HfTi4S4Se6 in P3m1, -3.6% uniaxial strain along [1-100], other dimensions held by r²SCAN+D3(BJ) -> mean nearest-neighbour (NN) spacing 2.479 Å, minimum first-shell coordination distance d$_{min}$ of Se 2.512 Å, maximum first-shell bond length around selenium 2.619 Å
BaRh2As in R-3m, on the lattice of BaRh2Sb by DFT-r2SCAN -> mean nearest-neighbour (NN) spacing 2.771 Å, average As-site bond length (6 nearest neighbors) 2.637 Å
LaCu in R-3m, no. 166, lattice fixed to that of SrCu by DFT-r2SCAN -> mean nearest-neighbour (NN) spacing 2.781 Å, average La-site bond length (6 nearest neighbors) 3.080 Å
Ti2SnSSe5 in P3m1, on the lattice of Hf2SnSSe5 by r²SCAN+D3(BJ) -> mean nearest-neighbour (NN) spacing 2.608 Å, average Ti-site bond length (6 nearest neighbors) 2.578 Å
Al$_2$AsPSe$_8$ in P1, no. 1, lattice fixed to that of Sc$_2$AsPSe$_8$ by rVV10 -> mean nearest-neighbour (NN) spacing 2.357 Å, average Al-site bond length (6 nearest neighbors) 2.726 Å
GeSi2 in I-4m2, +2.4% uniaxial strain along [001], other dimensions held by DFT-r2SCAN -> mean nearest-neighbour (NN) spacing 2.398 Å, minimum first-shell coordination distance d$_{min}$ of Ge 2.413 Å, maximum first-shell bond length around germanium 2.417 Å
Si$_3$C in R3m, no. 160, at 5 GPa by DFT-r2SCAN -> mean nearest-neighbour (NN) spacing 2.001 Å, minimum first-shell coordination distance d$_{min}$ of Si 1.893 Å, maximum first-shell bond length around silicon 2.312 Å
Hf4AlB2Te in P-6m2, on the lattice of Hf4AlC2Te by DFT-r2SCAN -> mean nearest-neighbour (NN) spacing 2.472 Å, average B-site bond length (6 nearest neighbors) 2.329 Å
CaCrMnP2 in I-4m2, +3% biaxial strain in the (100) plane, other dimensions held by DFT-PBEsol -> mean nearest-neighbour (NN) spacing 2.437 Å, minimum first-shell coordination distance d$_{min}$ of Ca 3.068 Å, maximum first-shell bond length around calcium 3.278 Å
RuIr$_3$ in P4/mmm, no. 123, lattice fixed to that of FeIr$_3$ by DFT-PBEsol -> mean nearest-neighbour (NN) spacing 2.663 Å, average Ru-site bond length (12 nearest neighbors) 2.664 Å
Ba$_2$HgGe in Fm-3m, no. 225, lattice fixed to that of Sr$_2$HgGe by DFT-r2SCAN -> mean nearest-neighbour (NN) spacing 3.382 Å, average Ba-site bond length (8 nearest neighbors) 3.382 Å
CaAg$_2$ in Imma, no. 74, +3% biaxial strain in (010), no Poisson relaxation by DFT-r2SCAN -> mean nearest-neighbour (NN) spacing 2.969 Å, minimum first-shell coordination distance d$_{min}$ of Ag 2.815 Å, maximum first-shell bond length around silver 3.507 Å